Calculated properties

crystal  symmetry  case  theory  remark  result
intermetallic BaPt$_3$Cu$_2$  P6/mmm  neutral Cu vacancy, supercell of 36 atoms  hybrid DFT (HSE06)  -  density of states within about 0.4 eV of the Fermi level 0.277 states/eV per atom
BaPdP (barium palladium phosphide)  I4$_1$md  (100) surface plane, t$_{film}$ = 10.9 Å  hybrid DFT (HSE06)  doubtful: it includes the strain energy of another functional's geometry  surface energy 0.81 J/m2
intermetallic BaAu$_2$  I4$_1$/amd  (110) surface plane, t$_{film}$ = 4.7 Å  vdW-DF  doubtful: the k-mesh, or the interpolation on it, may be too coarse  density of states within about 0.2 eV of the Fermi level 0.253 states/eV per atom
intermetallic CuZn$_8$  I4/mmm  (110) surface plane, t$_{film}$ = 11.4 Å  HSE12s  -  work function 4.30 eV
Bi$_2$Al$_4$O$_9$ (bismuth aluminum oxide)  Pbam  -  hybrid DFT (HSE06)  -  computed widest gap near the Fermi level 4.097 eV; computed gap between filled and empty levels 4.097 eV
intermetallic NiAl  I4$_1$/amd  neutral Al vacancy, 36-atom supercell, Ni-rich conditions  DFT (r2SCAN)  -  formation energy 1.22 eV
intermetallic Sr$_3$Rh$_2$Zn  R-3c  substitutional Ca impurity at the Sr site, site fraction 1/12  DFT (r2SCAN)  -  lattice constant a 8.734 Å; lattice constant c 14.91 Å; mean distance from the doped site to its 6 nearest neighbours 3.114 Å; change in volume per atom -1.013 %
intermetallic PtPd$_9$Sn$_2$  P4/mmm  substitutional Pb impurity at the Sn site, site fraction 1/8  DFT-PBEsol  -  substitution energy 1.07 eV